{"formula": "Ti2PdNi3Al2", "sg": "P-4m2", "xc": "LDA", "density of states within about 0.2 eV of the Fermi energy [states/eV per atom]": 0.842}
{"formula": "Ti3Pd", "sg": "Pm-3n", "xc": "HISS+SOC", "density of states within about 0.2 eV of the Fermi energy [states/eV per atom]": 0.763}
{"formula": "IrAl3", "sg": "P2/c", "case": "lattice fixed to that of AgAl3", "xc": "r2SCAN", "density of states within about 0.2 eV of the Fermi energy [states/eV per atom]": 0.390}
{"formula": "ordered Ta0.25Nb0.75As0.25P0.75", "sg": "Pmm2", "xc": "LDA", "density of states within about 0.2 eV of the Fermi energy [states/eV per atom]": 0.137}
{"formula": "CaLa2Zn3", "sg": "P4/mmm", "xc": "LDA", "density of states within about 0.2 eV of the Fermi energy [states/eV per atom]": 0.806}
{"formula": "PtRh2Cu", "sg": "Cmmm", "xc": "LDA", "density of states within about 0.2 eV of the Fermi energy [states/eV per atom]": 1.555, "average v_F [10⁵ m/s]": 3.026}
{"formula": "Y2ScGa6", "sg": "P6/mmm", "xc": "LDA (VWN)", "density of states within about 0.2 eV of the Fermi energy [states/eV per atom]": 0.456}
{"formula": "SrZnSn", "sg": "P63/mmc", "xc": "r2SCAN+rVV10+SOC", "density of states within about 0.2 eV of the Fermi energy [states/eV per atom]": 0.236}
{"formula": "Mg6InSn", "sg": "P-6m2", "xc": "r2SCAN", "density of states within about 0.2 eV of the Fermi energy [states/eV per atom]": 0.344}
{"formula": "Sr2SnPbSi", "sg": "Pm", "xc": "BEEF-vdW", "density of states within about 0.2 eV of the Fermi energy [states/eV per atom]": 0.448}
{"formula": "Ir2PdAl3", "sg": "P4/mmm", "case": "lattice fixed to that of Ir2PdGa3", "xc": "WC", "density of states within about 0.2 eV of the Fermi energy [states/eV per atom]": 0.191}
{"formula": "Sc2Te3", "sg": "C2/c", "xc": "rev-vdW-DF2", "density of states within about 0.2 eV of the Fermi energy [states/eV per atom]": 0.037}
{"formula": "ordered Ba0.5Ca0.5", "sg": "Fd-3m", "case": "lattice fixed to that of BaSr", "xc": "WC", "density of states within about 0.2 eV of the Fermi energy [states/eV per atom]": 1.638}
{"formula": "SrLaAg2P2", "sg": "P-3m1", "xc": "LDA", "density of states within about 0.2 eV of the Fermi energy [states/eV per atom]": 0.380}
{"formula": "Lu2TiNbGe2", "sg": "P-4m2", "xc": "r2SCAN", "density of states within about 0.2 eV of the Fermi energy [states/eV per atom]": 0.668}
{"formula": "CuInBi", "sg": "P63mc", "xc": "optB88-vdW", "density of states within about 0.2 eV of the Fermi energy [states/eV per atom]": 0.508}